Calculated properties

amorphous HfO₂ film on amorphous SiO₂, Si atom (bonded to 4 O at 1.60 to 1.65 Å; 3.4 Å from the defect's centre; 2.3 Å into the amorphous SiO2 from the interface) at interstitial H (charge +1; 2.1 Å into the amorphous SiO2 from the interface) in a stack by PBEsol ΔSCF on HSE06 geometries (remark: atoms' shifts narrowly missed their lab check; one small model of the interface; the frozen core made Si's shifts 12% too large in test molecules) → final-state contribution to the Si 2p core-level shift relative to the mean line inside defect-free amorphous SiO₂ -0.23 eV